crystal	case	method	remark	result
a free-standing (101) film of 8 cation layers cut from polar orthorhombic (Pca21) ZrO2	polar axis c, with 2 × (F⁻ added on the positive face and O replaced by F on the negative face) per 37 Å² cell	r2SCAN+rVV10	not checked against measurements	avg. cation Bader charge, cation layer no. 1 from positive polar face 2.65 e; avg. cation Bader charge, cation layer no. 2 from positive polar face 2.68 e; avg. cation Bader charge, cation layer no. 3 from positive polar face 2.67 e; avg. cation Bader charge, cation layer no. 4 from positive polar face 2.68 e; avg. cation Bader charge, cation layer no. 5 from positive polar face 2.68 e; avg. cation Bader charge, cation layer no. 6 from positive polar face 2.67 e
a free-standing (011) film of 8 cation layers cut from polar orthorhombic (Pca21) HfO2	polar axis c, with 1 H2O taken up on each face and 1 × (H⁺ taken off on the positive face and H⁺ added on the negative face) per 37 Å² cell	r2SCAN+rVV10	not checked against measurements	avg. cation Bader charge, cation layer no. 1 from positive polar face 2.61 e; avg. cation Bader charge, cation layer no. 2 from positive polar face 2.64 e; avg. cation Bader charge, cation layer no. 3 from positive polar face 2.66 e; avg. cation Bader charge, cation layer no. 4 from positive polar face 2.66 e; avg. cation Bader charge, cation layer no. 5 from positive polar face 2.66 e; avg. cation Bader charge, cation layer no. 6 from positive polar face 2.66 e
a free-standing (100) film of 2 cation layers cut from rutile (P42/mnm) GeO2	bare	r2SCAN+rVV10	not checked against measurements; the film left that phase as it relaxed, and what it became depends on the search	mean QTAIM charge of the cations in cation plane 1 from the surface (top and bottom averaged) 2.47 e
a free-standing (111) film of 5 cation layers cut from polar orthorhombic (Pca21) Hf0.5Zr0.5O2	polar axis c, Hf and Zr in alternate planes, with 5 H2O taken up on each face per 45 Å² cell	r2SCAN+rVV10	not checked against measurements	avg. cation Bader charge, cation layer no. 1 from positive polar face 2.67 e; avg. cation Bader charge, cation layer no. 2 from positive polar face 2.67 e; avg. cation Bader charge, cation layer no. 3 from positive polar face 2.67 e; avg. cation Bader charge, cation layer no. 4 from positive polar face 2.67 e; avg. cation Bader charge, cation layer no. 5 from positive polar face 2.68 e